Formula  Space group  Case  Method  Remark  Result
potassium tetrafluoroaurate  I4/mcm  point defect Se(F), 1/16 substitution  rSCAN  -  net spin moment of the cell 1 μB; largest spin moment on one atom 0.526 μB
α-lead dioxide  -  point defect V(Pb)⁰, supercell size: 24 atoms  LDA  -  net spin moment of the cell 4.031 μB; largest spin moment on one atom 0.656 μB
thallium(I) oxide  -  point defect F(O) in a sheet, 1/12 substitution  PBEsol  doubtful  net spin moment of the cell 0.432 μB; largest spin moment on one atom 0.003 μB
c-boron phosphide  -  point defect V(P)⁰, supercell size: 32 atoms  PBE+D3(BJ)  doubtful  net spin moment of the cell 0.998 μB
aluminum nitride  -  point defect O(N), 25% O substitution  B3LYP  doubtful  net spin moment of the cell 0.440 μB; largest spin moment on one atom 0.062 μB
ordered Ga₀.₇₅Al₀.₂₅Sb  R3m  point defect Ti(Ga) (site 1 of 3), 1/12 substitution  r2SCAN  -  net spin moment of the cell 0.998 μB; largest spin moment on one atom 0.857 μB
alpha-cristobalite-like CO2  P41212  B substituting for C, 25% B  PBE  -  net spin moment of the cell 0.944 μB; largest spin moment on one atom 0.091 μB
GaSe  P-6m2  Si substituting for Ga (site 2 of 2), under +1% of biaxial strain in the (0001) plane, 1 in 16  PBE+D3(BJ)  doubtful  net spin moment of the cell 0.187 μB; largest spin moment on one atom 0.018 μB
ScCdInO₄  R3m  point defect V(Cd)⁰, supercell size: 49 atoms  PBE  -  net spin moment of the cell 2 μB; largest spin moment on one atom 0.464 μB
α-cristobalite SiO2  P41212  B substituting for Si, 1 in 8  PBEsol  -  net spin moment of the cell 1 μB; largest spin moment on one atom 0.252 μB
K2NaCl3  P-3m1  Hg substituting for Na, 1 in 4  PBE  -  net spin moment of the cell 0.996 μB; largest spin moment on one atom 0.386 μB
skutterudite cobalt triantimonide  -  point defect V(Sb)⁰, supercell size: 32 atoms  PBEsol  doubtful: the moment doesn't fit the electron count, so bands are partly filled on this k-mesh  net spin moment of the cell 0.663 μB; largest spin moment on one atom 0.245 μB
InAlN2  Pmc21  neutral Al vacancy, 32-atom cell  PBE  -  net spin moment of the cell 3 μB; largest spin moment on one atom 0.472 μB
Mg₃In₂SiO₈  P1  point defect V(In)⁰ (site 1 of 2), supercell size: 28 atoms  PBEsol  doubtful: it relaxed to a cell whose proportions differ from the given one's by over 8%  net spin moment of the cell 3.001 μB; largest spin moment on one atom 0.468 μB
K3ClI2  C2/m  neutral I vacancy, under +2.4% of biaxial strain in the (11-20) plane (on the ordered crystal's own axes), 24-atom cell  LDA  doubtful: the moment doesn't fit the electron count, so bands are partly filled on this k-mesh  net spin moment of the cell 0.778 μB; largest spin moment on one atom 0.146 μB
Zn3V2O8  Cmce  Al substituting for Zn (site 1 of 2), 1 in 6  PBE  -  net spin moment of the cell 1 μB; largest spin moment on one atom 0.260 μB
SnGe₃Si₈  P3m1  point defect V(Ge)⁰ (site 2 of 3), supercell size: 36 atoms  PBE  doubtful  net spin moment of the cell 0.210 μB; largest spin moment on one atom 0.017 μB
GeSi₂N₄  Pm  point defect Sb(Si) (site 3 of 4), 12.5% Sb substitution  HSE06  doubtful: differences from other cells or methods may come from unequal k-meshes, smearings or other settings  net spin moment of the cell 0.000 μB; largest spin moment on one atom 0.000 μB
ordered Hf₀.₅Ti₀.₅O₂  Pmma  point defect N(O) (next to 3 Hf), 6.25% N substitution  PBE  -  net spin moment of the cell 1 μB; largest spin moment on one atom 0.594 μB
ordered Sc₀.₇₅Al₀.₂₅N  Pm3̄m  point defect V(N)⁰ (next to 2 Al and 4 Sc), supercell size: 32 atoms  vdW-DF-cx  doubtful  net spin moment of the cell 0.169 μB; largest spin moment on one atom 0.015 μB
2H delafossite silver aluminate  -  point defect Hg(Al), 25% Hg-doped, under +1% (0001) epitaxial strain  LDA  doubtful: the moment doesn't fit the electron count, so bands are partly filled on this k-mesh  net spin moment of the cell 0.580 μB; largest spin moment on one atom 0.211 μB
Rb₂O₆IBr  R3m  point defect N(O) (next to 1 I), 16.7% N substitution  PBEsol  -  net spin moment of the cell 1 μB; largest spin moment on one atom 0.583 μB
Co₂FeSi  Fm3̄m  point defect Al(Si), 1/8 substitution  LDA  -  net spin moment of the cell 40.23 μB; largest spin moment on one atom 2.587 μB
Ga4Te3Se  P3m1  neutral Ga vacancy (site 2 of 4), 32-atom cell  PBE+D3(BJ)  doubtful  net spin moment of the cell 0.298 μB; largest spin moment on one atom 0.027 μB
BaSiN₂  P2₁/c  point defect S(N) (4-fold site), 1/16 substitution  RPBE  -  net spin moment of the cell 1 μB; largest spin moment on one atom 0.165 μB
ordered AlP₀.₅As₀.₅  P3m1  point defect V(P)⁰, supercell size: 36 atoms  LDA  doubtful  net spin moment of the cell 0.212 μB; largest spin moment on one atom 0.047 μB
Ca₃PbF₈  P4/mmm  point defect Fᵢ⁰, supercell size: 24 atoms  PBE  doubtful  net spin moment of the cell 1 μB
W4Se7S  -  Sb substituting for W (next to 6 Se) in a sheet, 25% Sb  PBE  doubtful  net spin moment of the cell 0.920 μB; largest spin moment on one atom 0.158 μB
ordered FeSi₀.₇₅Ge₀.₂₅  R3  point defect Si(Fe)⁰ (next to 6 Fe, 1 Ge and 6 Si), supercell size: 32 atoms  PBEsol  -  net spin moment of the cell 2 μB; largest spin moment on one atom 0.389 μB
rubidium chloride  Cmmm  point defect Se(Cl), -1.2% biaxial strain in the (110) plane, 1/16 doping  PBEsol  -  net spin moment of the cell 1 μB
CdHgZn₂S₄  R3m  point defect P(S) (next to 1 Hg and 3 Zn), 6.25% P substitution  PBEsol  doubtful  net spin moment of the cell 0.443 μB; largest spin moment on one atom 0.049 μB
HCu2PO5  Pnnm  N substituting for O (site 2 of 4), 1 in 20  PBE  doubtful  net spin moment of the cell 7 μB